First-principles data

| Crystal | Symmetry | Theory | Maximum longitudinal piezoelectric stress coefficient [C/m2] | Piezoelectric coefficient d_33 maximized over crystal orientation [pC/N] | Maximum piezoelectric strain constant in shear [pC/N] | Magnitude of the hydrostatic piezoelectric coefficient d_h [pC/N] | Longitudinal piezoelectric g constant maximised over direction [mV m/N] | (k_t²)_max [%] |
|---|---|---|---|---|---|---|---|---|
| KCoPO4·H2O | Pc, monoclinic | r²SCAN+U and HSE06 | 0.37 | 4.9 | 8.4 | 4.8 | 80.7 | 2.6 |